Computed values

- orthorhombic Rb₄AuBr₃ [#65]: DFT (PBEsol) calculated band gap 3.40 eV
- hexagonal NaAgF₂ [#194]: HSE06 hybrid DFT volume 13.8 Å³/atom
- tetragonal Nb₇Pt [#123]: SG4 bulk modulus 204 GPa
- tetragonal SrMgZn₅ [#119]: DFT (PBEsol) volume 18.0 Å³/atom